Simulation summary

Calculations on Cs2BrClF12 [R-3] with DFT-HSE06 yield a mass per unit volume of 3.376 g/cm3, a mean nearest-neighbor separation of 1.985 angstrom, an a of 8.012 angstrom, a lattice parameter c of 16.17 angstrom, a mean separation ⟨d⟩ between chlorine and its 6 closest neighbors of 1.773 angstrom and a mean separation ⟨d⟩ between bromine and its 6 closest neighbors of 1.863 angstrom. Calculations on Pb8S5SeSn2Te4 [#38] with DFT-r2SCAN yield a mass per unit volume of 7.225 g/cm3, a mean nearest-neighbor separation of 2.915 angstrom, an a of 6.237 angstrom, a lattice parameter b of 6.237 angstrom, a lattice parameter c of 31.25 angstrom and a mean separation ⟨d⟩ between selenium and its 6 closest neighbors of 3.088 angstrom.